Computed values

a-Ga-Zn-O (cation ratio Ga:Zn = 5:1), 15 O atoms (those within 4 Å of the defect) at an O vacancy (charge +2; the missing O was bonded to 3 Ga; nearest metals Ga at 1.8 Å, Ga at 2.4 Å, Ga at 2.6 Å, Ga at 2.9 Å and Ga at 3.3 Å) by r2SCAN meta-GGA (remark: not checked against measurements; a learned potential made the glass; includes a lasting rearrangement of the glass; without the cell's charged background, about 0.2 eV higher per unit of positive charge) -> mean initial-state O 1s core-level shift (CLS) in binding energy vs. the same atoms without the defect 0.11 eV
amorphous phase of In-Ga-Zn-O with 10:1:1 cation stoichiometry, 10 O atoms (those within 4 Å of the defect) at an O vacancy (charge +2; the missing O was bonded to 4 In; nearest metals In at 2.1 Å, In at 2.2 Å, In at 2.5 Å, In at 2.6 Å and Zn at 3.4 Å) by r2SCAN meta-GGA (remark: not checked against measurements; a learned potential made the glass; without the cell's charged background, about 0.2 eV higher per unit of positive charge) -> mean initial-state O 1s core-level shift (CLS) in binding energy vs. the same atoms without the defect 0.23 eV
a-Ga-Zn-O (cation ratio Ga:Zn = 1:1), 11 O atoms (those within 4 Å of the defect) at an O vacancy holding one H (charge +1; as H on metal; the missing O was bonded to 1 Ga and 2 Zn; nearest metals Zn at 1.7 Å, Zn at 2.0 Å, Ga at 2.9 Å, Ga at 3.0 Å and Ga at 3.4 Å) by r2SCAN meta-GGA (remark: not checked against measurements; a learned potential made the glass; without the cell's charged background, about 0.2 eV higher per unit of positive charge) -> mean initial-state O 1s core-level shift (CLS) in binding energy vs. the same atoms without the defect 0.01 eV
amorphous phase of In-Ga-Zn-O with 3:2:1 cation stoichiometry, 17 non-hydroxyl O atoms (those within 4 Å of the defect) at an O vacancy holding two H (charge +2; as one H on metal and a hydroxyl; the missing O was bonded to 1 In, 1 Ga and 1 Zn; nearest metals Zn at 1.9 Å, Ga at 1.9 Å, In at 2.3 Å, Ga at 3.3 Å and In at 3.7 Å) by r2SCAN meta-GGA (remark: not checked against measurements; a learned potential made the glass; without the cell's charged background, about 0.2 eV higher per unit of positive charge) -> mean initial-state O 1s core-level shift (CLS) in binding energy vs. the same atoms without the defect 0.20 eV